First-principles data

When a Cl atom (bonded to W, and to Co of the surface) of intact adsorbed WCl5 on clean Co(0001) surface (coverage 1.19 per nm²) is calculated with RPBE ΔSCF on r2SCAN+rVV10 geometries (remark: not checked against measurements), the core-level Cl 2p3/2 binding-energy shift (relative to Cl bonded to H in gaseous HCl, after adding the adsorbate-free surface's work function) is -3.80 eV.
We ran r2SCAN+rVV10 on (Nd, Al) co-substituted perovskite SrTiO$_3$ (3 Nd on Sr sites and 3 Al on Ti sites per 8 formula units) (one quasi-random cell, stress-free, space group P1) (remark: not checked against measurements; 4f levels left out) and found that its share of O in the valence band edge is 0.96 and its share of Ti in the conduction band edge is 0.96.
When polar orthorhombic (Pca21) HfO2 with La on 9.38% of the cation sites and V on 9.38% of the cation sites (stress-free, one quasi-random Hf26La3V3O64 cell, uniform polarization reversal with the polar and spacer layers swapping roles) is calculated with HSE06 on r2SCAN+rVV10 geometries (remark: not checked against measurements; the polar phase is strongly distorted; may be too low, as this method's own top may lie elsewhere), the switching barrier is 22.1 meV per formula unit.
We ran r2SCAN meta-GGA on Σ3 (111)[1-10] symmetric tilt grain boundary of CsCl-structured RuAl with substitutional Sn on Ru sites (3.24 solute atoms per nm²) (remark: the solute's site lies off the boundary plane) and found that its shortest Sn-Ru distance is 2.53 Å, its shortest Sn-Al distance is 2.74 Å, its Bader charge of the Sn solute is -0.46 e and its expansion normal to the boundary, relative to the clean one is 0.31 Å.
We ran HSE06 hybrid DFT on Ge on Al's site next to La on Al's site in alpha-Al2O3 (space group R-3c) (in its lowest form at each charge) (remark: the supercell may bias an open shell's anisotropy; not checked against measurements) and found that its transition level above the valence band top at a hydrostatic volume change of -1.5% (+2/+1) is 0.473 eV, its transition level above the valence band top at a hydrostatic volume change of +1.5% (+2/+1) is 0.522 eV, its transition level above the valence band top at -2% biaxial strain in the (001) plane (+2/+1) is 0.514 eV, its transition level above the valence band top at +2% biaxial strain in the (001) plane (+2/+1) is 0.290 eV, its transition level above the valence band top at -1% strain under uniaxial stress along [100] in the most favourable orientation (+2/+1) is 0.520 eV and its transition level above the valence band top at +1% strain under uniaxial stress along [100] in the most favourable orientation (+2/+1) is 0.490 eV.
We ran HSE06 hybrid DFT on a Rh dopant on a Si site (RhSi) in 3C-SiC (3C polytype, charge 0, spin 1/2, about C3v symmetry, nucleus: C with 4 Si at 1.88 to 1.89 Å, 4.78 Å from the atom with the most spin, mean of 3 alike) and found that its principal ¹³C hyperfine value (smallest in size) is 17.4 MHz, its principal ¹³C hyperfine value (middle in size) is 17.4 MHz, its principal ¹³C hyperfine value (largest in size) is 20.9 MHz and its core-polarization part of the isotropic ¹³C hyperfine coupling is -0.81 MHz.
We ran HSE06-D3(BJ)//r2SCAN+rVV10 on the reaction GeH4(g) + NH2* → NH(GeH3)* + H2(g) (exchange with a surface group; the two bonds swap partners) at a surface In atom on otherwise H-terminated InN(0001) (H on three top atoms in four, a neighbouring In bears H, 1.30 nm² cell) (remark: not checked against measurements; a lower path may exist; the saddle may be that of another motion; the surface rearranged as it relaxed) and found that its activation barrier (from an intermediate) is 1.47 eV, its transition-state energy (relative to the separated reactants) is 0.44 eV and its reverse barrier (from an intermediate) is 1.13 eV.
When Ge-H bond cleavage in GeH(SiH$_3$)$_2$-H, a SiGe cluster model, by aqueous acid hydrolysis with H$_3$O⁺ (3 further explicit waters, etchant at 1 mol/L, direct path with no adduct) is calculated with r2SCAN-D4/SMD//B3LYP-D4 (remark: this method missed its lab check; the change with temperature is unreliable; ωB97M-V's barriers for Ge and SiGe are far above those from measured etch rates), the log10 of the Eyring rate per bond in s⁻¹ (80 °C, 1 mol/L of etchant) is -9.0 and the log10 of the Eyring rate per bond in s⁻¹ (160 °C, 1 mol/L of etchant) is -6.6.
When a Ga atom (bonded to 5 O; 3.76 Å from the defect) at interstitial H (charge -1; as H on metal; nearest metals Ga at 1.6 Å, Ga at 2.1 Å, In at 2.9 Å, Ga at 3.0 Å and Ga at 3.0 Å) in amorphous oxide of In and Ga in the atomic ratio 1:5 is calculated with r2SCAN meta-GGA (remark: not checked against measurements; a learned potential made the glass; usually not the lowest form at this charge; without the cell's charged background, about 0.2 eV higher per unit of positive charge; with the core hole its sign may differ), the initial-state Ga 1s binding-energy shift (relative to its element's mean in the defect-free film) is -0.18 eV and the initial-state Ga 1s binding-energy shift (relative to the same atom without the defect) is -0.17 eV.
We ran harmonic transition-state theory on r2SCAN+rVV10//rev-vdW-DF2 on the I-loss step SiH$_2$I* → SiH$_2$* + I* on the ScSi(010) slab (Sc/Si-terminated, bulk cell edges c < a < b) (remark: the same calculation in rev-vdW-DF2 missed its lab check on barriers) and found that its log10 of the backward rate constant in s⁻¹ (300 °C, per site at unit coverages) is 4.3.
When the H-P pair (H$_{i}$–P$_{N}$) in GaN (net spin 1 μB at charge 0 and 0 μB at charge -1, in a metastable form at charge 0) is calculated with HISS (remark: one charge is never the lowest (negative U)), the mass-weighted displacement ΔQ between the charge states (0/-1) is 1.96 amu^½ Å and the largest displacement of an atom between the charge states (0/-1) is 0.23 Å.
We ran r2SCAN+rVV10 on the reaction Ge-S + H2 → Ge-H + H-S of one molecule with one Ge-S bond in non-crystalline GeS$_2$ (at one 2.25 Å bond picked for a low transition state, with the attacked Ge bonded to 4 S, and the leaving S to 2 Ge at an angle of 104° to the bond) (remark: this method missed its lab check on reaction energies; a learned potential made the glass; other bonds change too; includes a lasting rearrangement of the glass) and found that its reaction energy (from the free gas and the empty glass, negative if favourable) is -0.14 eV.
We ran transition-state theory on RPBE with r2SCAN+rVV10's prefactor on an adsorbed Ir monomer on Ag(111) stretched biaxially by 3% (remark: not checked against measurements; the search for paths was incomplete; a saddle lies slightly off the traced path; functionals disagree on its spin; the prefactor is assumed, and may be tenfold off; only a scale, as the barrier is under 3 kT) and found that its rate per path of exchange with a surface atom (400 °C) is 1.2e+11 s⁻¹.
When Fe diffusing by the vacancy mechanism in Ru$_2$Al$_3$ (space group I4/mmm) (on Al's site, paired with a vacancy of Al) is calculated with r2SCAN meta-GGA, the Bader charge of Fe (at the transition state) is 0.14 e, the magnetic moment of Fe (at the transition state) is 3.06 μB, the relaxation volume (at the transition state) is -7.0 Å³, the shortest Fe-Ru distance (at the transition state) is 2.49 Å and the shortest Fe-Al distance (at the transition state) is 2.55 Å.
We ran HSE06 on r2SCAN geometries on an extra Rh atom in amorphous SnO2 (charge +3, mean over cells) (remark: not checked against measurements; a learned potential made the glass; charge or spin leaves the guest in some cells; an electronic state is unsure) and found that its barrier to migrate 10 Å from its lowest site is 4.21 eV.
We ran r2SCAN+rVV10 on the ligand transfer F* + Ti(NMe2)4 → NMe2* + TiF(NMe2)3, which hands NMe2 to a top Li atom (originally bonded to 5 F) on LiF(100) surface (1.18 nm² cell) (remark: this method missed its lab check on barriers; a higher saddle may lie on the way; a lower path may exist; crowded by its periodic images; the saddle may be that of another motion) and found that its activation barrier (from the adsorbed state) is 2.00 eV, its transition-state energy (relative to the separated reactants) is 1.41 eV and its reverse barrier (from an intermediate) is 0.05 eV.
We ran PBEsol on r2SCAN geometries on diffusion of interstitial Ta in Ti$_3$SiC$_2$ (space group P6$_3$/mmc) (remark: not checked against measurements) and found that its migration barrier (within the (001) plane) is 0.72 eV, its solution energy at the highest saddle (against bulk Ta) is 3.19 eV, its energy of the true interstitial above the lowest form, where it takes a host atom's site is 0.45 eV and its migration barrier as a true interstitial, never resting on a host atom's site is 0.91 eV.
We ran DFT-LDA on CaO:Ba (rock salt, 8 Ba_Ca in 16 f.u.) (one quasi-random cell, stress-free, space group P1, pseudocubic axes a ≤ b ≤ c) (remark: the same calculation in r2SCAN+rVV10 missed its lab check) and found that its soft-mode frequency along a is 189 cm-1, its soft-mode frequency along b is 159 cm-1, its soft-mode frequency along c is 178 cm-1, its soft-mode share of the ionic permittivity along a is 0.12, its soft-mode share of the ionic permittivity along b is 0.15 and its soft-mode share of the ionic permittivity along c is 0.08.
We ran rev-vdW-DF2 on the SiH$_2$I$_2$* → SiHI$_2$* + H* step on Si-terminated CoSi$_2$(111) at a 1,4-diisopropyl-1,4-diazabutadiene (iPr-dad) precoverage of 0.7 nm⁻² (1.49 nm² cell, iPr-dad: 1,4-diisopropyl-1,4-diazabutadiene) (remark: not checked against measurements) and found that its reaction energy (each species adsorbed separately) is -1.31 eV.
When an O vacancy with added 2 H near the interface of SiO2 on Si0.75Ge0.25(001) strained to Si (0.3 Å into the Si0.75Ge0.25 from interface 1) is calculated with HSE06 hybrid DFT (remark: one site in one model; a metastable level; this method missed its lab check), the transition level above valence band of Si0.75Ge0.25 (+2/+1) is 0.33 eV.
We ran rev-vdW-DF2//r2SCAN+rVV10 on the removal of one surface atom as SiS(g) on S-adsorbed Si(100) (θ = 0.8 S/nm², clean starting surface: p(2×2), buckled dimers) (1.18 nm² cell) (remark: not checked against measurements; an upper bound) and found that its removal energy (at the easiest site found, with any ligands taken from the surface) is 4.20 eV.
We ran PBEsol ΔSCF on r2SCAN+rVV10 geometries on a Mo atom (bonded to 2 O and 2 Cl, and to 2 Pt of the surface) of intact adsorbed MoO2Cl2 on clean Pt(111) surface (coverage 0.94 per nm²) (remark: its lab check passed, but had no case like this; partly dissociated, with a bond stretched by over 18%; its calibration, in a metal, may not carry over; less sure for a transition metal in a compound) and found that its core-level Mo 3d5/2 binding energy (from the Fermi level, calibrated to one measured line) is 229.57 eV.
When acetic acid on the clean NiO(100) surface (coverage 0.73 per nm², reacted: split into C2H3O2 (on Ni) and H (on O), 1 O-H bond opened) is calculated with HSE06-D3//r2SCAN+rVV10 (remark: not checked against measurements; no Hubbard U; other products may be lower), the reactive adsorption energy from the gas (negative if exothermic) is -1.31 eV.
When the aqueous cleavage of the Ge-Ge bond of GeH2(OH)-GeH3 (a cluster model of germanium) by HF2⁻ with NH4⁺ (3 further explicit waters, etchant at 1 mol/L, its parts already together, direct path with no adduct) is calculated with r2SCAN-D4/SMD//B3LYP-D4 (remark: this method missed its lab check), the Gibbs energy of the reactant complex relative to the separated reactants (25 °C) is 22.9 kJ/mol, the Gibbs energy of the first transition state relative to the separated reactants (Ge-F forms, Ge-Ge breaks and 2 H transfers, 25 °C) is 127.2 kJ/mol, the Gibbs energy of the intermediate relative to the separated reactants (with the bond broken and a new group on the center, 25 °C) is 116.0 kJ/mol, the Gibbs energy of the second transition state relative to the separated reactants (H transfer, 25 °C) is 109.5 kJ/mol and the Gibbs energy of the product complex relative to the separated reactants (25 °C) is 1.1 kJ/mol.